First-principles data

At the DFT-PBEsol level, rhombohedral KPrS2 [R-3m, #166] (-1.6% biaxial strain in the (0001) plane) (remark: doubtful: the cells may be in different spin or electronic states, so their differences needn't come from the stated change) shows a density of states within about 0.2 eV of the Fermi level of 1.670 states/eV per atom, a mean Fermi velocity of 0.525 10⁵ m/s, an energy relative to the unstrained cell of -1.063 meV/atom and a mean in-plane stress, positive in tension of -1.522 GPa. According to DFT (LDA), orthorhombic HfMo5 [Cmmm, #65] has a density of states within about 0.2 eV of the Fermi level of 0.482 states/eV per atom. According to rMS-RPBEl, orthorhombic LaIrPd [Imma, #74] (+1.5% biaxial strain in the (001) plane) has a density of states within about 0.2 eV of the Fermi level of 0.655 states/eV per atom. According to DFT-PBEsol, hexagonal TiWInC [P63mc, #186] has a density of states within about 0.2 eV of the Fermi level of 0.398 states/eV per atom, a shear modulus (Hill average) of 112.6 GPa, a Young's modulus (Hill average) of 278.6 GPa, an elastic constant C11 of 330.2 GPa, an elastic constant C12 of 89.37 GPa and an elastic constant C13 of 113.1 GPa. According to LAK, cubic ZrIr7 [Fm-3m, #225] has a density of states within about 0.2 eV of the Fermi level of 0.675 states/eV per atom. According to BLYP, monoclinic Tl2Te5 [C2/m, #12] has a density of states within about 0.2 eV of the Fermi level of 0.366 states/eV per atom. At the DFT (r2SCAN) level, an ultrathin sheet of ordered GeS1.5Te0.5 (-1.6% biaxial strain in its plane) shows a density of states within about 0.2 eV of the Fermi level of 0.222 states/eV per atom and a mean in-plane stress, positive in tension of -1.900 N/m. According to TM, rock-salt TiC [Fm-3m] (-0.5% uniaxial strain along [110]) has a density of states within about 0.2 eV of the Fermi level of 0.143 states/eV per atom, an energy relative to the unstrained cell of 0.429 meV/atom and a uniaxial stress, positive in tension of -1.844 GPa. At the DFT-PBEsol level, Mg4HgSe5 [I4/mmm] shows a density of states within about 0.2 eV of the Fermi level of 0.088 states/eV per atom. At the DFT (r2SCAN) level, cubic CuNb [Pm-3m, #221] shows a density of states within about 0.2 eV of the Fermi level of 0.552 states/eV per atom and a mean Fermi velocity of 4.104 10⁵ m/s. According to DFT-PBEsol, A15 V3Ir has a density of states within about 0.2 eV of the Fermi level of 0.676 states/eV per atom. According to HSE12s, monoclinic Ti4Zr4CN [C2/m, #12] has a density of states within about 0.2 eV of the Fermi level of 0.752 states/eV per atom.